First-principles data

Calculations on GeO in Imm2, orthorhombic with LDA yield a computed smallest direct gap of 2.444 eV.

Calculations on InAlSe2 (11-20) in R3m, rhombohedral (film thickness 7.4 Å) with HISS yield a computed smallest direct gap of 1.455 eV.

With HSEsol, we obtain for a (11-20) surface slab of MgCd2HgTe4 (ca. 9 Å thick, outermost tellurium exchanged for sulfur) a computed smallest direct gap of 1.670 eV.

With HSE06, we obtain for CsSrBr3 (11-20) in R3c, rhombohedral (film thickness 4.2 Å) a computed smallest direct gap of 5.000 eV.